When substitutional Cd on the Sn site in 2H-tin disulfide (1 in 9) is calculated with hybrid DFT (HSE06) (remark: doubtful: it includes the strain energy of another functional's geometry), the substitution energy E_sub is 2.97 eV.
When substitutional As on the Si site (6-fold site) in ScIr6Si4 [P-6m2] (1 in 12) is calculated with hybrid DFT (HSE06) (remark: doubtful: it includes the strain energy of another functional's geometry), the substitution energy E_sub is 1.13 eV.
When substitutional Zn on the Pt site in MoPt4 [C2/m] (1 in 24) is calculated with OFR2 (remark: doubtful: it includes the strain energy of another functional's geometry), the substitution energy E_sub is -0.57 eV.
We ran PET-OMAD-S (machine-learned potential) on substitutional Cd on the Li site in Li2SrSnSe4 [I-42m] (1 in 8) and found that its substitution energy E_sub is 1.49 eV.
When substitutional Y on the Hf site in hafnium trisulfide [P21/m] (1 in 8) is calculated with r²SCAN+D3(BJ), the substitution energy E_sub is 0.36 eV.
When substitutional Pb on the In site in ordered CdIn1.5Al0.5O4 [R-3m] (1 in 6) is calculated with DFT (PBEsol), the substitution energy E_sub is 2.32 eV.
When substitutional Al on the Ga site (site 1 of 2) in ordered In0.5Ga0.5Se [R3m] (1 in 8) is calculated with PBEsol+D3 (remark: doubtful: it includes the strain energy of another functional's geometry), the substitution energy E_sub is -0.21 eV.
When substitutional Hg on the Al site in NbWAlC [P-3m1] (1 in 8) is calculated with optB86b-vdW (remark: doubtful: it includes the strain energy of another functional's geometry), the substitution energy E_sub is 1.14 eV.
We ran DFT (r2SCAN) on Bi substituting for Se (site 5 of 7) in Hf2Ta2Se7Te [Pm] (1 in 14) (remark: doubtful: it includes the strain energy of another functional's geometry) and found that its substitution energy E_sub is 2.51 eV.
When substitutional La on the Sc site in Sc2PBi [R-3m] (1 in 14) is calculated with r²SCAN-L (remark: doubtful: it includes the strain energy of another functional's geometry), the substitution energy E_sub is -0.06 eV.
We ran DFT (LDA) on substitutional Pb on the Ge site in Na2Ga2GeS6 [Fdd2] (1 in 4) (remark: doubtful: it includes the strain energy of another functional's geometry) and found that its substitution energy E_sub is 1.33 eV.
We ran hybrid DFT (HSE06) on Mo substituting for W in β-WB [Cmcm] (1 in 14) and found that its substitution energy E_sub is -0.40 eV.
When substitutional Hg on the Ga site in rhombohedral perovskite lanthanum gallate (1 in 6) is calculated with PET-OMat-S+D3(BJ) (machine-learned potential), the substitution energy E_sub is 6.22 eV.
We ran hybrid DFT (HSE06) on substitutional Ag on the Mg site in BaCa2Mg2Sn2 [R-3m] (1 in 8) and found that its substitution energy E_sub is -0.33 eV.
We ran DFT (LDA) on C substituting for N (site 3 of 3) in PbN3Br [Pnma] (1 in 24) (remark: doubtful: it includes the strain energy of another functional's geometry) and found that its substitution energy E_sub is 3.14 eV.
We ran MS-B86bl on substitutional vanadium on the Ta site in Hf2TaMoSi2 [Pmc21] (1 in 4) (remark: doubtful: it includes the strain energy of another functional's geometry) and found that its substitution energy E_sub is -0.01 eV.
When Ga substituting for Zn in BaMgZn2Al2 [P-3m1] (1 in 8) is calculated with DFT (PBEsol), the substitution energy E_sub is -0.28 eV.
When Lu substituting for Pb in PbSe2 [I4/mcm] (1 in 8) is calculated with DFT (LDA) (remark: doubtful), the substitution energy E_sub is -2.91 eV.
When Sn substituting for Ge in FeGe2 [I4/mcm] (1 in 16) is calculated with PET-OMat-S (machine-learned potential), the substitution energy E_sub is 0.39 eV.
When substitutional P on the Se site (site 3 of 3) in WSe6ICl6 [P-1] (1 in 12) is calculated with HSE06+D3(BJ), the substitution energy E_sub is 0.62 eV.
We ran mBEEF on substitutional Lu on the W site in huanzalaite (magnesium tungstate) (1 in 8) (remark: doubtful: it includes the strain energy of another functional's geometry) and found that its substitution energy E_sub is 3.58 eV.
We ran DFT (PBEsol) on Ge substituting for Si in LaV2Si2C [P4/mmm] (1 in 8) and found that its substitution energy E_sub is 0.09 eV.
When Se substituting for Te in MgTe2 [Pnnm] (1 in 32) is calculated with r²SCAN+D3(BJ)-ATM (remark: doubtful: it includes the strain energy of another functional's geometry), the substitution energy E_sub is -0.34 eV.
When substitutional Se on the P site in Zr5P2S4 [R-3m] (1 in 6) is calculated with rVV10, the substitution energy E_sub is 0.55 eV.
We ran vdW-DF2 on substitutional Cl on the Se site (next to 1 Cd, 2 Pb and 3 Sn) in PbCdSn2Se4 [P2/m] (1 in 16) (remark: doubtful: it includes the strain energy of another functional's geometry) and found that its substitution energy E_sub is -1.24 eV.
When substitutional Zr on the Ni site (14-fold site) in dinickel germanide [P63/mmc] (1 in 24) is calculated with DFT (r2SCAN), the substitution energy E_sub is -0.36 eV.
We ran DFT (PBEsol) on Cu substituting for Ag in CaAg2In5 [Immm] (1 in 6) and found that its substitution energy E_sub is 0.15 eV.
When substitutional Ge on the As site in ordered InP0.5As0.5 [P4/mmm] (1 in 8) is calculated with DFT (r2SCAN), the substitution energy E_sub is 0.92 eV.
When S substituting for O (4-fold site) in KNaGdTaO5 [P4/nmm] (1 in 20) is calculated with hybrid DFT (HSE06) (remark: doubtful: it includes the strain energy of another functional's geometry), the substitution energy E_sub is 3.08 eV.
When substitutional Ge on the In site (site 2 of 2) in Pd12AuIn3 [P4/mmm] (1 in 6) is calculated with PET-MAD-S 1.6 (machine-learned potential), the substitution energy E_sub is 0.47 eV.
We ran hybrid DFT (HSE06) on S substituting for Bi in LiBaBi [P63/mmc] (1 in 8) (remark: doubtful: it includes the strain energy of another functional's geometry) and found that its substitution energy E_sub is -0.41 eV.
When substitutional Se on the P site (next to 4 In) in ordered In0.875Al0.125P0.25Sb0.75 [Pm] (1 in 4) is calculated with DFT (LDA) (remark: doubtful: it includes the strain energy of another functional's geometry), the substitution energy E_sub is -0.30 eV.